Computed values

| Formula | Symmetry | Method | Vibrational free energy at 50 K [meV/atom] | Vibrational free energy at 100 K [meV/atom] | Vibrational free energy at 200 K [meV/atom] | Vibrational free energy at 298 K [meV/atom] | Vibrational free energy at 600 K [meV/atom] | Vibrational free energy at 1000 K [meV/atom] |
|---|---|---|---|---|---|---|---|---|
| mercury beryllium telluride (HgBeTe2) | I-42d | r2SCAN+rVV10 | 31 | 24 | -1 | -37 | -189 | -450 |